Simulation summary

Q: What does PBEsol ΔSCF on r2SCAN+rVV10 geometries give for a surface Co atom (bonded to 9 Co, and to C and O of the adsorbate; level with the adsorbate-free surface's top heavy atom; one of 3 alike) beside intact adsorbed tricarbonyl(1,3-cyclohexadiene)ruthenium on clean Co(0001) surface (coverage 1.19 per nm²) (remark: its lab check passed, but had no case like this; its calibration, in a metal, may not carry over; about the mean of a spin-split line)?
A: The core-level Co 2p3/2 binding energy (from the Fermi level, calibrated to one measured line) is 778.24 eV.